Simulation summary

ZnRh2O4 spinel, at T = 300 K by DFT (r2SCAN) → median heat-carrier MFP 180 nm, median heat-carrier speed 3.2 km s⁻¹, median phonon scattering time for heat-carrying modes 45 ps
SrNiTeO6 (P312), at 600 K by r²SCAN+U → median heat-carrier MFP 14 nm, median heat-carrier speed 2.9 km s⁻¹, median phonon scattering time for heat-carrying modes 5.4 ps
ordered BeTe0.5Se0.5 (I-42d), at T = 600 K by DFT (r2SCAN) → median heat-carrier MFP 61 nm, median heat-carrier speed 2.6 km s⁻¹, median phonon scattering time for heat-carrying modes 27 ps
PdTiF6 (R-3), at T = 600 K by DFT (r2SCAN) → median heat-carrier MFP 9.5 nm, median heat-carrier speed 2.9 km s⁻¹, median phonon scattering time for heat-carrying modes 2.9 ps